Crystal, System, Theory, Remark, Result
reduced-density amorphous InGaZnO4 (ρ = 4.75 g cm⁻³), "O atom (neighbours Zn at 1.87 Å (which has 4 O), Zn at 1.99 Å (4 O), Zn at 2.06 Å (5 O), In at 2.24 Å (5 O)), melt-quench model no. 3, without defects, 1 eV smearing, energy calibration from the experimental ZnO peak position", r²SCAN with half a core hole, not checked against measurements; a learned potential made the glass, O K-edge absorption cross section at the 1st of 3 peaks 1.15 Mb; peak absorption cross section at the oxygen K edge (2nd peak out of 3) 0.76 Mb; σ_abs at the 3rd of 3 O K-edge peaks 0.68 Mb
amorphous Ga2O3, "O atom (neighbours Ga at 1.80 Å (which has 4 O), Ga at 1.82 Å (4 O), Ga at 2.34 Å (4 O); 3.01 Å from the defect) at an O vacancy (charge 0; the missing O was bonded to 3 Ga; nearest metals Ga at 1.1 Å, Ga at 1.7 Å, Ga at 2.6 Å, Ga at 3.1 Å and Ga at 3.5 Å), 1 eV broadening, energy scale calibrated to ZnO's measured peak", r²SCAN with half a core hole, not checked against measurements; a learned potential made the glass, O K-edge absorption cross section at the 1st of 3 peaks 1.22 Mb; peak absorption cross section at the oxygen K edge (2nd peak out of 3) 0.99 Mb; σ_abs at the 3rd of 3 O K-edge peaks 0.54 Mb
amorphous In-Ga-Zn oxide (In:Ga:Zn = 1:2:1), "O atom (neighbours Ga at 1.83 Å (which has 4 O), Zn at 1.89 Å (4 O), In at 2.05 Å (5 O)), defect-free, quenched sample 2, 1 eV broadening, energy scale calibrated to ZnO's measured peak", r²SCAN with a full core hole, not checked against measurements; a learned potential made the glass, "O K-edge absorption cross section at the 1st of 4 peaks 0.51 Mb; peak absorption cross section at the oxygen K edge (2nd peak out of 4) 0.99 Mb; σ_abs at the 3rd of 4 O K-edge peaks 0.90 Mb; O K-edge NEXAFS peak height (absolute cross section, 4th of 4 peaks) 0.49 Mb"
amorphous indium gallium zinc oxide with an atomic ratio of In:Ga:Zn = 1:3:2, "O atom (neighbours Ga at 1.90 Å (which has 3 O), Ga at 1.91 Å (4 O), Zn at 2.17 Å (5 O), In at 2.19 Å (5 O); 2.96 Å from the defect) at an O vacancy (charge 0; the missing O was bonded to 1 In and 2 Ga; nearest metals Ga at 1.5 Å, Ga at 1.6 Å, In at 2.7 Å, Zn at 3.3 Å and In at 3.5 Å), smeared by 1 eV, energy axis anchored to the peak position measured for ZnO", LAK with a full core hole on r²SCAN geometries, not checked against measurements; a learned potential made the glass, O K-edge absorption cross section at the 1st of 2 peaks 1.10 Mb; peak absorption cross section at the oxygen K edge (2nd peak out of 2) 0.35 Mb
amorphous indium gallium zinc oxide with an atomic ratio of In:Ga:Zn = 1:1:4, "O atom (neighbours Ga at 1.84 Å (which has 4 O), Zn at 1.91 Å (4 O), Zn at 1.94 Å (4 O)), melt-quench model no. 4, without defects, 1 eV smearing, energy calibration from the experimental ZnO peak position", LAK with a full core hole on r²SCAN geometries, not checked against measurements; a learned potential made the glass, O K-edge absorption cross section at the 1st of 2 peaks 0.89 Mb; peak absorption cross section at the oxygen K edge (2nd peak out of 2) 1.21 Mb
amorphous indium gallium zinc oxide with an atomic ratio of In:Ga:Zn = 1:3:6, "O atom (neighbours Zn at 1.88 Å (which has 3 O), Ga at 1.97 Å (4 O), Zn at 2.04 Å (4 O), Zn at 2.07 Å (4 O); 2.38 Å from the defect) at an O vacancy (charge +2; the missing O was bonded to 1 Ga and 3 Zn; nearest metals Ga at 2.1 Å, Zn at 2.4 Å, Zn at 2.4 Å, Zn at 2.6 Å and Zn at 2.9 Å), smeared by 1 eV, energy axis anchored to the peak position measured for ZnO", LAK with a full core hole on r²SCAN geometries, not checked against measurements; a learned potential made the glass; includes a lasting rearrangement of the glass, O K-edge absorption cross section at the 1st of 2 peaks 1.04 Mb; peak absorption cross section at the oxygen K edge (2nd peak out of 2) 1.12 Mb
amorphous In-Ga oxide (In:Ga = 3:1), "O atom (neighbours In at 2.14 Å (which has 6 O), In at 2.20 Å (5 O), In at 2.23 Å (5 O), In at 2.31 Å (5 O)), defect-free, quenched sample 3, 1 eV broadening, energy scale calibrated to ZnO's measured peak", r²SCAN with a full core hole, not checked against measurements; a learned potential made the glass, "O K-edge absorption cross section at the 1st of 4 peaks 1.23 Mb; peak absorption cross section at the oxygen K edge (2nd peak out of 4) 0.77 Mb; σ_abs at the 3rd of 4 O K-edge peaks 0.55 Mb; O K-edge NEXAFS peak height (absolute cross section, 4th of 4 peaks) 0.32 Mb"
non-crystalline In2O3, "O atom (neighbours In at 2.10 Å (which has 6 O), In at 2.19 Å (6 O), In at 2.19 Å (6 O)), melt-quench model no. 4, without defects, 1 eV smearing, energy calibration from the experimental ZnO peak position", r²SCAN with half a core hole, not checked against measurements; a learned potential made the glass, "O K-edge absorption cross section at the 1st of 5 peaks 1.07 Mb; peak absorption cross section at the oxygen K edge (2nd peak out of 5) 0.72 Mb; σ_abs at the 3rd of 5 O K-edge peaks 1.08 Mb; O K-edge NEXAFS peak height (absolute cross section, 4th of 5 peaks) 0.41 Mb; O K-edge NEXAFS peak height (absolute cross section, 5th of 5 peaks) 0.49 Mb"
amorphous In-Ga-Zn oxide (In:Ga:Zn = 2:1:2), "O atom (of a hydroxyl; neighbours Ga at 1.88 Å (which has 4 O), Zn at 2.03 Å (4 O), Zn at 2.14 Å (6 O); H at 1.020 Å; 1.02 Å from the defect) at interstitial H (charge +1; as a hydroxyl; nearest metals Ga at 2.3 Å, Ga at 2.3 Å, Zn at 2.7 Å, In at 2.8 Å and Zn at 3.0 Å), 1 eV broadening, energy scale calibrated to ZnO's measured peak", r²SCAN with a full core hole, not checked against measurements; a learned potential made the glass, O K-edge absorption cross section at the 1st of 3 peaks 1.35 Mb; peak absorption cross section at the oxygen K edge (2nd peak out of 3) 1.81 Mb; σ_abs at the 3rd of 3 O K-edge peaks 0.44 Mb
amorphous indium gallium zinc oxide with an atomic ratio of In:Ga:Zn = 3:1:1, "O atom (neighbours Ga at 1.83 Å (which has 4 O), Ga at 1.89 Å (5 O), Zn at 1.97 Å (5 O)), melt-quench model no. 4, without defects, 1 eV smearing, energy calibration from the experimental ZnO peak position", r²SCAN with half a core hole, not checked against measurements; a learned potential made the glass, absorption cross-section at the only O K-edge peak 1.67 Mb
amorphous indium gallium zinc oxide with an atomic ratio of In:Ga:Zn = 3:1:2, "O atom (neighbours Ga at 2.02 Å (which has 6 O), In at 2.17 Å (6 O), In at 2.19 Å (6 O), In at 2.22 Å (6 O)), melt-quench model no. 3, without defects, 1 eV smearing, energy calibration from the experimental ZnO peak position", LAK with a full core hole on r²SCAN geometries, not checked against measurements; a learned potential made the glass, O K-edge absorption cross section at the 1st of 2 peaks 0.77 Mb; peak absorption cross section at the oxygen K edge (2nd peak out of 2) 1.13 Mb
amorphous indium gallium zinc oxide with an atomic ratio of In:Ga:Zn = 4:1:1, "O atom (neighbours In at 2.08 Å (which has 6 O), In at 2.12 Å (5 O), In at 2.13 Å (5 O)), melt-quench model no. 3, without defects, 1 eV smearing, energy calibration from the experimental ZnO peak position", r²SCAN with half a core hole, not checked against measurements; a learned potential made the glass, O K-edge absorption cross section at the 1st of 3 peaks 0.98 Mb; peak absorption cross section at the oxygen K edge (2nd peak out of 3) 0.80 Mb; σ_abs at the 3rd of 3 O K-edge peaks 0.49 Mb
amorphous indium gallium zinc oxide with an atomic ratio of In:Ga:Zn = 4:2:3, "O atom (neighbours Ga at 1.79 Å (which has 4 O), Zn at 2.03 Å (4 O), In at 2.06 Å (5 O); 2.32 Å from the defect) at an O vacancy (charge +2; the missing O was bonded to 2 In, 1 Ga and 1 Zn; nearest metals Ga at 2.1 Å, In at 2.4 Å, In at 2.5 Å, Zn at 2.7 Å and In at 3.0 Å), smeared by 1 eV, energy axis anchored to the peak position measured for ZnO", r²SCAN with half a core hole, not checked against measurements; a learned potential made the glass, O K-edge absorption cross section at the 1st of 2 peaks 1.38 Mb; peak absorption cross section at the oxygen K edge (2nd peak out of 2) 0.48 Mb
amorphous In-Zn oxide (In:Zn = 1:1), "O atom (of a hydroxyl; neighbours In at 2.19 Å (which has 5 O), In at 2.48 Å (6 O), In at 2.56 Å (6 O); H at 0.969 Å; 0.97 Å from the defect) at interstitial H (charge +1; as a hydroxyl; nearest metals Zn at 2.3 Å, Zn at 2.5 Å, In at 2.6 Å, Zn at 2.9 Å and In at 2.9 Å), 1 eV broadening, energy scale calibrated to ZnO's measured peak", LAK with a full core hole on r²SCAN geometries, not checked against measurements; a learned potential made the glass, O K-edge absorption cross section at the 1st of 3 peaks 1.42 Mb; peak absorption cross section at the oxygen K edge (2nd peak out of 3) 0.80 Mb; σ_abs at the 3rd of 3 O K-edge peaks 0.45 Mb
amorphous indium gallium zinc oxide with an atomic ratio of In:Ga:Zn = 2:1:1, "O atom (neighbours Ga at 1.81 Å (which has 4 O), Zn at 1.93 Å (4 O), In at 2.12 Å (6 O)), defect-free, quenched sample 4, rearranged to a lower-energy structure, broadened by 1 eV, energy axis aligned to the experimental ZnO peak", r²SCAN with a full core hole, not checked against measurements; a learned potential made the glass, O K-edge absorption cross section at the 1st of 2 peaks 1.04 Mb; peak absorption cross section at the oxygen K edge (2nd peak out of 2) 0.40 Mb
amorphous indium gallium zinc oxide with an atomic ratio of In:Ga:Zn = 5:1:6, "O atom (neighbours In at 2.05 Å (which has 5 O), In at 2.15 Å (5 O), In at 2.31 Å (6 O), In at 2.54 Å (6 O); 2.59 Å from the defect) at an O vacancy (charge +2; the missing O was bonded to 3 In and 1 Zn; nearest metals In at 2.4 Å, In at 2.5 Å, Zn at 2.7 Å, In at 2.9 Å and Zn at 3.1 Å), smeared by 1 eV, energy axis anchored to the peak position measured for ZnO", LAK with a full core hole on r²SCAN geometries, not checked against measurements; a learned potential made the glass, "O K-edge absorption cross section at the 1st of 4 peaks 0.39 Mb; peak absorption cross section at the oxygen K edge (2nd peak out of 4) 0.80 Mb; σ_abs at the 3rd of 4 O K-edge peaks 0.66 Mb; O K-edge NEXAFS peak height (absolute cross section, 4th of 4 peaks) 0.61 Mb"